When a Zn atom (bonded to 4 O; 2.80 Å from the defect) at an O vacancy (charge +2; the missing O was bonded to 1 Ga and 3 Zn; nearest metals Zn at 2.2 Å, Zn at 2.4 Å, Zn at 2.8 Å, Ga at 2.9 Å and Ga at 3.1 Å) in amorphous Ga-Zn-O with Ga:Zn = 1:5 is calculated with DFT-r2SCAN (remark: such values missed their lab check; a learned potential made the glass; includes a lasting rearrangement of the glass), the ⁶⁷Zn quadrupolar coupling constant C_Q is 12.7 MHz and the quadrupolar asymmetry is 0.47.
When a Zn atom (bonded to 4 O at 1.92 to 2.00 Å) (the lower in coupling of 2 such) in amorphous In-Ga-Zn oxide (In:Ga:Zn = 1:3:6) (defect-free, quenched sample 6) is calculated with LAK on r2SCAN geometries (remark: such values missed their lab check; a learned potential made the glass), the ⁶⁷Zn quadrupolar coupling constant C_Q is -16.2 MHz.